DFT results

Calculations on indium tellurate (In2TeO6) in Pnnm with r2SCAN shifted to the HSE06 gap yield a photon energy at which the direct absorption coefficient reaches 1 μm⁻¹ of 4.07 eV, a calculated energy difference ΔE (absorption onset minus band gap) of 0.67 eV, a photon energy at which the direct absorption coefficient reaches 10 μm⁻¹ of 4.81 eV, a direct absorption coefficient at 589 nm of 0.00 per μm and an ideal PCE at 0.5 μm absorber thickness (direct transitions only) of 0.1 %.
With r2SCAN+rVV10, we obtain for PdRu2La6Br3 in C2/m a real permittivity ε′ at 633 nm of 6.7 and an absorptive part ε_2 of the complex permittivity for 633 nm light of 11.
With r²SCAN, we obtain for Pd6Sr2As in C2/m a V/N of 19.1 Å³ per atom.
With r²SCAN, we obtain for AlIr3Ca2 in R-3m a ⟨V_Bader⟩(Ca) of 12.3 Å^3, a ⟨V_Bader⟩(Ir) of 25.1 Å^3 and a ⟨V_Bader⟩(Al) of 6.9 Å^3.